DFT results

the reaction Cu(CH3C(CH2)CH3)* → Cu* + CH3C(CH2)CH3* on Al/Cu-terminated θ-CuAl2(101)
functional: r2SCAN+rVV10//rev-vdW-DF2
remark: the same calculation in rev-vdW-DF2 missed its lab check
activation energy from the adsorbed reactant: 0.61 eV

AlH3(N(CH3)3) adsorbed on Al-terminated NiAl(100)
functional: optB88-vdW//rev-vdW-DF2
remark: the same calculation in rev-vdW-DF2 missed its lab check
energy of adsorption (negative = exothermic): -2.75 eV
ΔEf [Al(s), CH4(g), NH3(g), H2(g) reference]: -0.37 eV

non-crystalline As2Se3, reaction As-As + HF → As-F + H-As of one molecule with one As-As bond, at one 2.55 Å bond picked for a low transition state, with the attacked As bonded to 2 Se and 1 As, and the leaving As to 2 Se and 1 As at angles of 101° and 103° to the bond
functional: r2SCAN+rVV10
remark: a learned potential made the glass
zero-point shift in the energy of the molecular precursor state at the bond (free gas and empty glass as reference): 0.04 eV
change in zero-point energy on reaction (from the free molecule and the empty glass): 0.01 eV

Si2H6 adsorbed on the Mo(321) surface precovered with 6.3 × 10^14 I atoms/cm², 1.11 nm² cell
functional: r2SCAN+rVV10//rev-vdW-DF2
remark: the same calculation in rev-vdW-DF2 missed its lab check on clean surfaces; the layer rearranges into a higher form than its reference, and a lower one may exist; an adsorbate has partly split; an adsorbed state may be short-lived; it may split as it lands
energy of adsorption (negative = exothermic): -1.91 eV
ΔE_ads relative to the clean surface (positive = weaker adsorption): 1.26 eV

amorphous Ga-Zn oxide (Ga:Zn = 1:5), Zn atom (bonded to 4 O at 1.94 to 2.06 Å) (the lower in coupling of 2 such), defect-free, quenched sample 3
functional: r2SCAN
remark: such values missed their lab check; a learned potential made the glass
QCC C_Q for Zn-67: -19.9 MHz
quadrupolar asymmetry: 0.53

zircon-type HfSiO4, Al substituting for Si neighboring Al substituting for Si, charge -1, spin 1/2, about Cs symmetry, nucleus: Al with 4 O at 1.72 to 1.73 Å, part of the defect, 3.29 Å from the atom with the most spin
functional: DD-PBE0 on HSE06 geometries
remark: this charge is never the stable one
quadrupole coupling constant CQ(²⁷Al): -9.74 MHz
∫(ρ↑ − ρ↓) dV over the atom's Voronoi cell: -0.001 electrons

C-substituted BP (F-43m, 1.56% C occupancy on the B site, 6.7×10²⁰ cm⁻³), periodic array of neutral dopants, at the undoped r2SCAN lattice, no spin-orbit coupling
functional: TASK on r2SCAN geometries
remark: the same calculation in HSE06 missed its lab check
m*_opt (undoped host, rigid bands, same electron concentration): 0.352 m_e
rigid-band unscreened plasma energy of the pristine host at equal electron density: 1.62 eV

zinc-blende BP, Mn interstitial
functional: DD-RSH-CAM
r_min(Mn–B), charge state q = +2: 2.07 Å
r_min(Mn–B), charge state q = +1: 2.00 Å
r_min(Mn–B), charge state q = 0: 2.02 Å